gaseous HfF2(NMe2), name: (dimethylamido)difluorohafnium / B2GP-PLYP-D3(BJ)//ωB97X-D3(BJ) (remark: not checked against measurements) / vertical ionisation energy (VIE) 7.02 eV / IE_ad 6.81 eV / vertical first electron affinity 0.71 eV / adiabatic electron affinity 0.74 eV / VDE (anion) 0.80 eV
gaseous TiCl2(OH)2, name: dichlorodihydroxotitanium / ωB97M-V//ωB97X-D3(BJ) (remark: not checked against measurements) / vertical ionisation energy (VIE) 11.29 eV / IE_ad 10.54 eV / vertical first electron affinity 1.23 eV / adiabatic electron affinity 2.02 eV / VDE (anion) 2.68 eV
gaseous BHBr2, name: dibromoborane / r²SCAN-D4//ωB97X-D3(BJ) (remark: this method's mean absolute error is over its lab check's limit) / vertical ionisation energy (VIE) 10.49 eV
gaseous TiCl4(PH3), name: tetrachloro(phosphine)titanium / r²SCAN-D4//ωB97X-D3(BJ) (remark: not checked against measurements) / vertical ionisation energy (VIE) 9.66 eV / vertical first electron affinity 1.88 eV / adiabatic electron affinity 2.39 eV / VDE (anion) 2.66 eV